Simulation summary

Formula; System; Theory; Remark; Log10 of the backward rate constant in s⁻¹ (300 °C, per site at unit coverages)
reaction Al(CH3)3* → Al(CH3)2* + CH3* on Al-terminated γ-TiAl(110) precovered with 17.5 F per nm²; 1.37 nm² cell; harmonic transition-state theory on rev-vdW-DF2; "this method missed its lab check on clean surfaces' barriers; the surface itself rearranges; the layer rearranges into a lower form than its reference; the layer has a lower arrangement that the search missed; the barrier may be too high, as the path starts above the reactants' lowest state; the search may have missed a lower arrangement of the layer; may include a further rebuilding of the surface"; -4.3